Simulation summary

a single Rh adatom on graphene | r2SCAN+rVV10 | nearest-neighbor C distance at the saddle point of the minimum-barrier hop 2.11 angstrom | saddle-point height over the outermost atom of the clean surface, lowest-energy hopping path 2.12 angstrom | q_Bader at the saddle point of the easiest hop 0.27 e | magnitude of the adatom's Hirshfeld spin moment at the transition state of the lowest-barrier hop 0.95 μ_B